Simulation summary

An O atom (bonded to 1 In, 2 Ga and 1 Zn; to 1 In, 1 Ga and 1 Zn without the defect; 2.60 Å from the defect) at an O vacancy holding one H (charge +1; as H on metal; the missing O was bonded to 3 Ga; nearest metals Ga at 1.6 Å, Ga at 2.1 Å, Ga at 2.7 Å, Ga at 2.8 Å and In at 3.3 Å) in a-InGaZnO4 obtained at a quenching rate of 3 K ps⁻¹ was studied in LAK on r2SCAN geometries (remark: such values missed their lab check; a learned potential made the glass; includes a lasting rearrangement of the glass), where its C_Q(¹⁷O) equals 3.79 MHz.